a mean-field microkinetic model on r2SCAN+rVV10//rev-vdW-DF2 (worse than guessing on published processes) gives Ru thermal ALD on Ru(0001) with Ru3(CO)12 as the precursor and HCHO as the co-reactant (doses: 10 Pa for 2 s then 100 Pa for 10 s, with 5 s purges) (remark: this model missed its lab check; the model has no sink for the precursor's carbon, so any that stays limits growth; unlimited, CVD-like growth from an endless supply of gas, with solid C favoured) a net Ru growth per cycle (200 °C) of 84 atoms/nm² and a net Ru growth per cycle (300 °C) of 15000 atoms/nm².